Simulation summary

Formula; Case; Functional; Shortest Ru–Ru bond length [Å]; Maximum bond distance r_max(Ru–Ru) [Å]; Ru–O bond length to the adsorbate [Å]
(2×2)-O/Ru(0001) (0.25 ML, hcp hollow); "surface Ru atom (bonded to 9 Ru, and to O of the adsorbate; 1.2 Å below the adsorbate-free surface's top heavy atom) beside intact adsorbed tBuOH, coverage 0.99 per nm²"; r²SCAN+rVV10; 2.58; 2.72; 2.23